We ran PBEsol on NbRu in P-6m2 and found that its density of states N(E) averaged over approximately EF ± 0.2 eV is 1.135 states/eV per atom and its average Fermi velocity is 4.130 10⁵ m/s.

We ran PBE on CoPb3S4 in Cmmm (remark: not the ground state) and found that its density of states N(E) averaged over approximately EF ± 0.2 eV is 0.542 states/eV per atom, its spin polarisation near the Fermi level is -73.42 % and its largest atomic spin magnetic moment is 2.102 μB.

When ordered BiTe0.5Se0.5 in R-3m is calculated with optB88-vdW, the density of states N(E) averaged over approximately EF ± 0.2 eV is 0.637 states/eV per atom.

We ran WC on BiSbSe4Sn in R3m (uniaxial strain ε = +1% along [0001]) and found that its density of states N(E) averaged over approximately EF ± 0.2 eV is 0.377 states/eV per atom.

When Ta3V3GaGe in R3 (at 5 GPa) is calculated with PBE, the density of states N(E) averaged over approximately EF ± 0.2 eV is 1.475 states/eV per atom.

When θ-Ni2Si in P63/mmc is calculated with r2SCAN, the density of states N(E) averaged over approximately EF ± 0.2 eV is 0.537 states/eV per atom.

When HfN2Ta in P-6m2 (P = 8 GPa) is calculated with rSCAN, the density of states N(E) averaged over approximately EF ± 0.2 eV is 0.306 states/eV per atom and the average Fermi velocity is 5.099 10⁵ m/s.

When CuGaSeTe in P-6m2 is calculated with PBE+D3(BJ), the density of states N(E) averaged over approximately EF ± 0.2 eV is 0.220 states/eV per atom.

We ran PBE on ordered Pd2Si0.5Ge0.5 in P-6m2 (P = 9 GPa) and found that its density of states N(E) averaged over approximately EF ± 0.2 eV is 0.447 states/eV per atom.

We ran revTPSS on CeZr in R-3m and found that its density of states N(E) averaged over approximately EF ± 0.2 eV is 2.222 states/eV per atom and its average Fermi velocity is 2.841 10⁵ m/s.

Experiment gives Al (Fm-3m) a shear modulus of 26 GPa (typical value), a Young's modulus of 68.9 GPa (fcc), a C11 of 106.8 GPa (fcc, 298 K) and a C12 of 62 GPa (fcc, single crystal, 298 K). We ran PBEsol on Al and found that its density of states N(E) averaged over approximately EF ± 0.2 eV is 0.384 states/eV per atom, its average Fermi velocity is 14.91 10⁵ m/s, its shear modulus (VRH average) is 35.39 GPa, its polycrystalline Young's modulus (Hill) is 92.96 GPa, its stiffness matrix element C11 is 122.6 GPa and its stiffness matrix element C12 is 63.06 GPa.

When MnFe2NiGe2 in P3m1 is calculated with PBEsol, the density of states N(E) averaged over approximately EF ± 0.2 eV is 0.866 states/eV per atom, the spin polarisation near the Fermi level is -26.87 % and the largest atomic spin magnetic moment is 2.597 μB.

We ran revTPSS on Sc3AlN in Pm-3m (on the lattice of Sc3InN) and found that its density of states N(E) averaged over approximately EF ± 0.2 eV is 0.454 states/eV per atom.

We ran PBE on Al2Co2Cu in R-3m (biaxially strained by -3.6% in the (0001) plane, cell otherwise fixed) and found that its density of states N(E) averaged over approximately EF ± 0.2 eV is 1.094 states/eV per atom, its spin polarisation near the Fermi level is -52.62 % and its largest atomic spin magnetic moment is 1.067 μB.

When Ca3Hf3Al2C2 in P-4m2 (+1% uniaxial strain along [110]) is calculated with RPBE, the density of states N(E) averaged over approximately EF ± 0.2 eV is 0.341 states/eV per atom, the ΔE vs. the undeformed cell is 0.944 meV per atom and the longitudinal stress in uniaxial tension (+) or compression (−) is 1.537 GPa.

We ran rev-vdW-DF2 on La2NiO6Si in P4/mmm (P = 6 GPa) and found that its density of states N(E) averaged over approximately EF ± 0.2 eV is 0.158 states/eV per atom, its spin polarisation near the Fermi level is -58.60 % and its largest atomic spin magnetic moment is 0.441 μB.

We ran r2SCAN on ordered W0.5Mo0.5N in P-3m1 (uniaxial strain ε = +1.5% along [0001]) and found that its density of states N(E) averaged over approximately EF ± 0.2 eV is 0.446 states/eV per atom and its average Fermi velocity is 7.399 10⁵ m/s.

When TiPdSi4 in R-3m is calculated with PBE, the density of states N(E) averaged over approximately EF ± 0.2 eV is 0.307 states/eV per atom.

We ran r2SCAN on AlCu in P63/mmc and found that its density of states N(E) averaged over approximately EF ± 0.2 eV is 0.406 states/eV per atom and its average Fermi velocity is 10.03 10⁵ m/s.

When AsIn2P2Sc in P-6m2 is calculated with PBE, the density of states N(E) averaged over approximately EF ± 0.2 eV is 0.125 states/eV per atom.

We ran PBE on Co3Cu3Sn2 in R-3m and found that its density of states N(E) averaged over approximately EF ± 0.2 eV is 0.620 states/eV per atom, its spin polarisation near the Fermi level is -38.88 % and its largest atomic spin magnetic moment is 1.488 μB.

We ran LDA on MnNi2S6Sn in Cm (biaxially strained by +3% in the (001) plane, cell otherwise fixed) and found that its density of states N(E) averaged over approximately EF ± 0.2 eV is 0.543 states/eV per atom.

We ran r2SCAN on CoCu4IrMoW in Amm2 (biaxially strained by +1% in the (001) plane) and found that its density of states N(E) averaged over approximately EF ± 0.2 eV is 0.866 states/eV per atom, its ΔE vs. the undeformed cell is 2.458 meV per atom and its ⟨σ∥⟩ (tension positive) is 3.152 GPa.

When WMoP2I2 in P-6m2 is calculated with PBE+D3(BJ), the density of states N(E) averaged over approximately EF ± 0.2 eV is 0.569 states/eV per atom.

We ran PBE on Sc2RuFeO6 in R3 and found that its density of states N(E) averaged over approximately EF ± 0.2 eV is 0.486 states/eV per atom, its spin polarisation near the Fermi level is 65.97 % and its largest atomic spin magnetic moment is 3.823 μB.

When Co4Hf5Ni in P4/mmm (biaxially strained by +1% in the (001) plane) is calculated with PBEsol, the density of states N(E) averaged over approximately EF ± 0.2 eV is 0.972 states/eV per atom, the largest atomic spin magnetic moment is 0.000 μB, the ΔE vs. the undeformed cell is 2.356 meV per atom and the ⟨σ∥⟩ (tension positive) is 2.752 GPa.

We ran LDA on a sheet of TiCl3 (on the lattice of AlCl3) and found that its density of states N(E) averaged over approximately EF ± 0.2 eV is 0.716 states/eV per atom, its spin polarisation near the Fermi level is 98.87 % and its largest atomic spin magnetic moment is 0.749 μB.

We ran revTPSS on Cu2Sb2Sr in P4/nmm (biaxially strained by +1% in the (001) plane) and found that its density of states N(E) averaged over approximately EF ± 0.2 eV is 0.316 states/eV per atom.

When C2Si3 in C2/m is calculated with PBEsol, the density of states N(E) averaged over approximately EF ± 0.2 eV is 0.131 states/eV per atom.

We ran PBEsol on ordered Si0.5Sn0.5 in Cm (-3% strain along [010], no Poisson relaxation) and found that its density of states N(E) averaged over approximately EF ± 0.2 eV is 0.113 states/eV per atom, its ΔE vs. the undeformed cell is 8.525 meV per atom and its longitudinal stress in uniaxial tension (+) or compression (−) is -3.318 GPa.

When a two-dimensional structure of PtSTe is calculated with PBEsol, the density of states N(E) averaged over approximately EF ± 0.2 eV is 1.160 states/eV per atom.

When AlCu2Ni in Fm-3m (P = 6 GPa) is calculated with vdW-DF-cx, the density of states N(E) averaged over approximately EF ± 0.2 eV is 0.392 states/eV per atom and the average Fermi velocity is 8.179 10⁵ m/s.